[r2SCAN+rVV10] HgBaTe₂ (I4₁/amd): magnetization M = 0.00 Bohr magnetons per atom
[DFT (r2SCAN)] IrMg₂H₆ (Fm3̄m): magnetization M = 0.00 Bohr magnetons per atom
[DFT (r2SCAN)] ScCo (Pm-3m): magnetization M = 0.00 Bohr magnetons per atom
[DFT (r2SCAN)] Sn₂CdF₆ (P1): magnetization M = 0.00 Bohr magnetons per atom
[DFT (r2SCAN)] Th3CdC (Pm-3m): magnetization M = 0.00 Bohr magnetons per atom
[DFT (r2SCAN)] Tb2ZnTl3 (P3m1) (remark: 4f moments left out): magnetization M = 0.00 Bohr magnetons per atom
[r2SCAN+rVV10] TiBr2Cl4 (P1): magnetization M = 0.00 Bohr magnetons per atom
[optB86b-vdW] Pb₂Tl₂Te₃ (R3̄m): magnetization M = 0.00 Bohr magnetons per atom